{"formula": "Cu₃AsS₄", "sg": "No. 31", "xc": "r2SCAN shifted to the HSE06 gap", "RI at 589 nm (along a)": 3.39, "refractive index for 589 nm light polarised parallel to the b-axis": 3.10, "refractive index along the c axis at 589 nm": 3.51, "experiment": "refractive index = 3.089 (enargite, middle principal value), refractive index = 2.93 (enargite, middle principal value)"}
{"formula": "Na₂CaRuO₄", "sg": "No. 74", "xc": "r²SCAN", "average QTAIM atomic volume of Na [Å3]": 8.0, "average QTAIM atomic volume of Ca [Å3]": 11.0, "average QTAIM atomic volume of Ru [Å3]": 11.7, "average QTAIM atomic volume of O [Å3]": 14.2}